Computed values

According to r2SCAN, orthorhombic Ni₃HgAlGa intermetallic in No. 47 ((1,1) superlattice) has an average distance between Ga and its 8 nearest neighbours of 2.470 Å.